Q: What does r²SCAN give for BaSn<sub>2</sub>O<sub>3</sub> (space group Cmcm, #63)?
A: The cell volume per atom is 21 Å³/atom.